Compound & Space group & Method & Result \\
\hline
CuPd$_{2}$Pt$_{3}$ & No. 164 & r2SCAN & hydrostatic bulk modulus 215 GPa \\
S$_{3}$Sb$_{8}$ & No. 166 & r²SCAN+rVV10 & calculated band gap with spin-orbit coupling 0.00 eV \\